Calculated properties

With PBEsol on HSE06 geometries, we obtain for La on Hf's site next to W on Hf's site in monoclinic HfO2 in P21/c (charge +2, spin 1/2, about C1 symmetry, nucleus: Hf with 7 O at 2.01 to 2.56 Å, 2.56 Å from the atom with the most spin) a net spin within the atom's Voronoi cell of -0.009 electrons. With DD-PBE0 on HSE06 geometries, we obtain for As on Si's site next to vanadium (V, which isn't a vacancy) on Si's site in 4H-SiC in P63mc (4H polytype, charge 0, spin 1, on the hexagonal site of Si and the quasi-cubic site of Si, about Cs symmetry, nucleus: Si with 4 C at 1.84 to 1.90 Å, 3.1 Å from the atom with the most spin, mean of 2 alike) a net spin within the atom's Voronoi cell of 0.009 electrons.